Simulation summary

BaGa₂GeS₆ [P1] was studied in HSE06+D3, where its average volume per atom equals 22.3 Å³/atom.

The neutral O vacancy in LiGeBO₄ [I4̄] (O-rich regime) was studied in r²SCAN, where its defect formation energy equals 4.51 eV.